Computed values

Q: What does rSCAN give for Ag1 Pd1 Rh1 Zn1 (F-43m, no. 216)?
A: The formation energy is -0.11 eV/atom.

Task: estimate the GGA-PBEsol result for Ge2 Pb1 Sn3 (I-4m2, no. 119).
Answer: formation energy 0.11 eV/atom

Q: What does MS1 give for F3 Li1 Sn1 (R3m, no. 160)?
A: The formation energy is -2.48 eV/atom.

Task: estimate the r²SCAN result for PbCd3Se3S (Cm).
Answer: formation energy -0.67 eV/atom

Task: estimate the GGA-PBEsol result for Al2 Sr1 (I41/amd, no. 141).
Answer: formation energy -0.19 eV/atom

Task: estimate the r²SCAN result for Cd1 In2 O6 Si1 (R-3, no. 148).
Answer: formation energy -1.95 eV/atom

Q: What does rMS-RPBEl give for As1 In8 P7 (P3m1, no. 156) (remark: doubtful: it includes the strain energy of another functional's geometry)?
A: The formation energy is -0.20 eV/atom.

Q: What does r²SCAN give for HgZn2Se3 (C2)?
A: The formation energy is -0.53 eV/atom.

Task: estimate the BEEF-vdW result for Zr2Cu4ZnAl (P-3m1).
Answer: formation energy -0.26 eV/atom

Q: What does PET-MAD-S 1.6 (machine-learned potential) give for As2 Ga1 In3 P2 (P3m1, no. 156)?
A: The formation energy is -0.37 eV/atom.

Q: What does OFR2 give for MgNiSi (P4/nmm)?
A: The formation energy is -0.39 eV/atom.

Q: What does PET-MAD-S 1.6 (machine-learned potential) give for Ag1 F1 Ra1 S1 (P4/nmm, no. 129)?
A: The formation energy is -2.21 eV/atom.

Q: What does r2SCAN+SOC give for B2 Ba1 Cu3 (P6/mmm, no. 191)?
A: The formation energy is 0.34 eV/atom.

Task: estimate the HSE06 result for S2 Se1 Te2 Zn5 (I-4m2, no. 119) (remark: doubtful: it includes the strain energy of another functional's geometry).
Answer: formation energy -0.76 eV/atom

Task: estimate the GGA-PBEsol result for Cd5 S1 Se2 Te2 (R3m, no. 160).
Answer: formation energy -0.39 eV/atom

Task: estimate the MACE-MPA-0 (machine-learned potential) result for La1 P1 Rh2 Si2 (I4/mmm, no. 139).
Answer: formation energy -0.95 eV/atom

Q: What does BLYP give for SrNi3ZnAl (P2/m)?
A: The formation energy is -0.39 eV/atom.

Task: estimate the r²SCAN result for Lu2 Mo1 O6 (I-42m, no. 121).
Answer: formation energy -3.11 eV/atom

Q: What does GGA-PBEsol give for Pt1 S1 Sn1 (Pca21, no. 29)?
A: The formation energy is -0.65 eV/atom.

Q: What does HSE06 give for Ag1 Cl2 Rb1 (P4/nmm, no. 129)?
A: The formation energy is -1.33 eV/atom.

Q: What does GGA-PBEsol give for C1 Rh1 W2 (P63/mmc, no. 194)?
A: The formation energy is -0.03 eV/atom.

Task: estimate the HSE06 result for Cd4 Hg2 Se1 Te5 (P3m1, no. 156).
Answer: formation energy -0.51 eV/atom

Task: estimate the HSE06 result for Al2 Cu1 Na1 Se4 (I-4, no. 82).
Answer: formation energy -0.96 eV/atom

Q: What does r²SCAN give for O3 Sr1 W1 (Pm-3m, no. 221)?
A: The formation energy is -2.57 eV/atom.